DFT results

Task: estimate the PBEsol+D3 result for a two-dimensional (2D) nanosheet of Bi2 S4 Sb4 Te5 (Cm) (1 layer).
Answer: E$_{vac}$ − E$_{CBM}$ 4.53 eV

Task: estimate the HSE result for F6 Li2 Zr1(10-11) (P-31m) (12.6 Å film).
Answer: E$_{vac}$ − E$_{CBM}$ 2.71 eV

Task: estimate the HISS result for Cd1 O6 Sn1 W1(100) (P4$_{2}$nm) (4.8 Å film).
Answer: E$_{vac}$ − E$_{CBM}$ 3.98 eV

Task: estimate the r²SCAN+D4 result for a sheet of Bi2Sb3GaTe9 (Cm) (1 layer) (remark: doubtful).
Answer: E$_{vac}$ − E$_{CBM}$ 4.68 eV

Q: What does TASK give for C1 N1 Na1 S1(110) (Pnma) (9.6 Å film)?
A: The E$_{vac}$ − E$_{CBM}$ is 0.68 eV.

Q: What does r²SCAN+rVV10 give for a two-dimensional (2D) nanosheet of Mo1 S1 Te1 (Imm2) (1 layer)?
A: The E$_{vac}$ − E$_{CBM}$ is 4.07 eV.

Task: estimate the vdW-DF3-opt2 result for a two-dimensional (2D) nanosheet of Ge1 Te1.
Answer: E$_{vac}$ − E$_{CBM}$ 3.80 eV

Task: estimate the HSEsol result for Ca2 Hf3 O8(100) (C2/m) (10.5 Å film).
Answer: E$_{vac}$ − E$_{CBM}$ 0.60 eV

Q: What does r²SCAN give for K1 Na2 Se4 V1(100) (I-42m) (7.5 Å film)?
A: The E$_{vac}$ − E$_{CBM}$ is 4.44 eV.

Task: estimate the r²SCAN+rVV10 result for a two-dimensional (2D) nanosheet of Ga2 S1 Se1 (Pm) (2 layers).
Answer: E$_{vac}$ − E$_{CBM}$ 3.72 eV

Task: estimate the r²SCAN+D4 result for α-BaCu$_{2}$S$_{2}$(001) (20.4 Å film).
Answer: E$_{vac}$ − E$_{CBM}$ 1.66 eV

Task: estimate the HISS result for Ga1 Li1 O2(110) (I-42d) (6.3 Å film).
Answer: E$_{vac}$ − E$_{CBM}$ 2.73 eV

Task: estimate the vdW-DF3-opt2 result for Ag2 Hg1 I2 S1(100) (Cmc2$_{1}$) (20.3 Å film).
Answer: E$_{vac}$ − E$_{CBM}$ 4.71 eV

Q: What does HISS give for a two-dimensional (2D) nanosheet of Al1 B2 N3?
A: The E$_{vac}$ − E$_{CBM}$ is 1.22 eV.

Q: What does DFT-LDA give for As1 Na2 Tl1(010) (P2$_{1}$/m) (9.1 Å film)?
A: The E$_{vac}$ − E$_{CBM}$ is 2.95 eV.

Task: estimate the r²SCAN+rVV10 result for Cr1 La1 S3(001) (Pnma) (6.5 Å film).
Answer: E$_{vac}$ − E$_{CBM}$ 3.70 eV